Computed values

Task: estimate the DD-PBE0 on HSE06 geometries result for the In–Mn complex (In_Ga–Mn_Ga) in wurtzite GaN (charge +2, spin 1, about C1 symmetry, nucleus: In with 4 N at 2.08 to 2.18 Å, part of the defect, 3.25 Å from the atom with the most spin).
Answer: ¹¹⁵In nuclear quadrupole coupling constant 218 MHz and Voronoi spin population of the atom 0.009 electrons

Task: estimate the r2SCAN meta-GGA result for the 108 O atoms in In2O3 in the amorphous state (quenched structure 6, no defects) (remark: such values missed their lab check; a learned potential made the glass).
Answer: mean absolute ¹⁷O NQCC (C_Q) over all O nuclei 3.04 MHz, average magnitude of C_Q(¹⁷O) for the 31 O atoms bonded to 3 metals 4.79 MHz and average magnitude of C_Q(¹⁷O) for the 76 O atoms bonded to 4 metals 2.33 MHz

Q: What does r2SCAN+rVV10 give for an orthorhombic (Pca2_1) Hf0.5Zr0.5O2(111) ferroelectric capacitor with Ru(0001) electrodes at zero bias (6 cation planes thick, ordered alloy, hcp Ru strained to fit the film, abrupt single-domain model, polarization counted from cubic fluorite, with Sn in place of all the outermost cations at its top interface, polarized toward the top interface, at the interface that the polarization points away from) (remark: not checked against measurements)?
A: The areal density of Hf(film)–Ru(electrode) contacts is 15.5 per nm², the minimum distance between Hf in the film and Ru in the electrode is 3.01 Å and the average Hf(film)–Ru(electrode) contact distance is 3.43 Å.

Q: What does harmonic transition-state theory on r2SCAN+rVV10//rev-vdW-DF2 give for the reaction Rh(EtCp)(chd)* → Rh(cyclo[CH2CHCHCHCHCH])(EtCp)* + H* on Rh(111) precovered with 1.3 (EtCp) per nm² (1.57 nm² cell, chd: 1,3-cyclohexadiene) (remark: the same calculation in rev-vdW-DF2 missed its lab check on clean surfaces' barriers; the slab's lower magnetic state isn't used; may be too fast, as any rise to the separated fragments isn't counted)?
A: The log10(k1/s⁻¹), forward step, T = 200 °C is 5.7, the log10(k1/s⁻¹), forward step, T = 300 °C is 6.9 and the log10(k1/s⁻¹), forward step, T = 400 °C is 7.7.